Calculated properties

## Ag4 Au1 Bi1 Sb1 Sn1 (space group I2_12_12_1)
r2SCAN results
mean distance from Bi to its 12 nearest neighbours: 3.123 Å

## Be1 Te2 Zn1 (space group Cm)
HSE06 results
theoretical smallest direct gap: 2.980 eV

## Li5 P1 S1 (space group P4/mmm), neutral vacant P site (Vac_P), 56-atom cell
HSE06 results
theoretical widest gap near the Fermi level: 1.343 eV
theoretical gap between filled and empty levels: 0.000 eV

## Cs1 Li2 Rb1 Se2 (space group P4mm), neutral vacant Se site (Vac_Se) (site 1 of 2), 48-atom cell, from the pure elements
PET-OMat-S (machine-learned potential) results
formation energy: 3.97 eV

## K2HfPoO6 (space group Fm-3m), Zr substituting for Hf, 1 in 4
HSE06 results
theoretical gap between filled and empty levels: 2.307 eV

## chalcopyrite CuBSe2 (space group I-42d), Hg incorporated on the B sublattice (Hg_B), 1 in 8
r2SCAN results
lattice constant a: 5.321 Å
lattice constant c: 10.05 Å
mean distance from the doped site to its 4 nearest neighbours: 2.550 Å
change in volume per atom: 5.258 %

## Ca1 N1 Rh1 (space group P4/mmm), (110) surface, 7.5 Å film
r2SCAN results
remark: doubtful
work function: 3.63 eV

## L12 AuCu3, Pt incorporated on the Cu sublattice (Pt_Cu), 1 in 24
HSE06 results
density of states within about 0.4 eV of the Fermi level: 0.220 states/eV per atom

## C1 Co4 Fe2 Ge2 (space group I4/mmm), (101) surface, 4.1 Å film
PBEsol results
surface energy: 2.00 J/m2

## Cd2 Hg1 S3 (space group P3m1), neutral vacant Cd site (Vac_Cd) (site 2 of 2), 24-atom cell, from the pure elements
PBEsol results
formation energy: 3.70 eV

## Ti4GeSi (space group P4/mcc), (101) surface, 3.9 Å film
MACE-MPA-0 (machine-learned potential) results
surface energy: 1.80 J/m2

## C2 N4 Si1 (space group Pn-3m), Ge incorporated on the N sublattice (Ge_N), 1 in 16
SCAN+rVV10 results
net spin moment of the cell: 1 μB
largest spin moment on one atom: 0.341 μB

## CsGaBiH (space group P3m1)
r2SCAN results
formation energy: -0.36 eV/atom

## Mn1 V4 W3 (space group P4/mmm), (110) surface, 4.2 Å film
r2SCAN results
theoretical band gap: 0.00 eV

## C4 V3 Zr1 (space group R-3m), O incorporated on the C sublattice (O_C) (next to 6 V), 1 in 16
HSE06 results
density of states within about 0.4 eV of the Fermi level: 0.290 states/eV per atom

## Br1 F1 Sn1 (space group P2_1/m), 2D sheet, 2 layers
HSE06 results
theoretical band gap: 4.29 eV

## Mg3Hf2TaN6 (space group C2/m), neutral Hf-on-Mg antisite (site 1 of 2), 36-atom cell, from the pure elements
PET-OMAD-S (machine-learned potential) results
formation energy: -1.48 eV

## Co1 Si1 Zr1 (space group Pnma)
HSE06 results
density of states within about 0.4 eV of the Fermi level: 0.484 states/eV per atom

## Cd4 Hg1 S4 Te1 (space group Cm), P incorporated on the S sublattice (P_S) (site 3 of 4), 1 in 12
r2SCAN results
lattice constant a: 14.16 Å
lattice constant b: 4.144 Å
lattice constant c: 10.50 Å
mean distance from the doped site to its 4 nearest neighbours: 2.472 Å
change in volume per atom: -0.355 %

## Cu1 In1 Se8 Ti4 (space group I-4m2)
BEEF-vdW results
density of states within about 0.4 eV of the Fermi level: 0.556 states/eV per atom
spin polarisation near the Fermi level: 63.28 %
largest spin moment on one atom: 0.759 μB

## TaTi3C4 (space group Cmmm), Mn substituting for Ti (site 1 of 2), 1 in 12
r2SCAN results
density of states within about 0.4 eV of the Fermi level: 0.237 states/eV per atom
spin polarisation near the Fermi level: -2.33 %
net spin moment of the cell: 2.441 μB
largest spin moment on one atom: 2.603 μB

## Au2CuSn4 (space group C2/m)
PET-MAD-S 1.6 (machine-learned potential) results
volume: 22.7 Å³/atom

## Mn1 Pd2 Sn1 (space group Fm-3m), (110) surface, 6.7 Å film
r2SCAN results
mean distance to the nearest neighbour: 2.701 Å
distance between the film's outermost nuclei: 4.791 Å
shortest distance between two atoms: 2.637 Å

## InGaSSe (space group R3m), neutral In vacancy (next to 1 Ga and 3 S), 32-atom cell, from the pure elements
PET-OMat-S+D3(BJ) (machine-learned potential) results
formation energy: 3.13 eV

## In4 P1 Sb3 (space group R3m), (11-20) surface, 9.0 Å film
r2SCAN results
electron affinity: 3.82 eV

## Mo1 O6 V2 (space group P4_2/mnm)
HSE06 results
remark: doubtful: it includes the strain energy of another functional's geometry
formation energy: -2.14 eV/atom

## Al5 Ni1 Rh6 (space group Cmmm), (010) surface, 12.6 Å film
N12 results
theoretical band gap: 0.00 eV

## Hf2 Pt9 Sc1 (space group P4/mmm), Zr incorporated on the Hf sublattice (Zr_Hf), 1 in 8
PET-OMAD-S (machine-learned potential) results
substitution energy: 0.16 eV

## Cs2SnBr3ClI2 (space group Fmm2)
rSCAN results
remark: doubtful: it includes the strain energy of another functional's geometry
energy of mixing from Cs2SnBr4I2 and Cs2SnCl4I2 in the I4/mmm structure: 1.583 meV/atom

## Ni7Zn (space group Fm-3m), Pt substituting for Ni (next to 12 Ni), 1 in 28
WC results
remark: doubtful
net spin moment of the cell: 12.85 μB

## chalcopyrite MgSiAs2 (space group I-42d), Au substituting for Si, 1 in 8
r2SCAN results
lattice constant a: 5.925 Å
lattice constant c: 10.78 Å
mean distance from the doped site to its 4 nearest neighbours: 2.513 Å
change in volume per atom: 1.161 %

## Ge1 S4 Sc5 Se1 (space group C2/m)
PBEsol results
theoretical band gap: 0.00 eV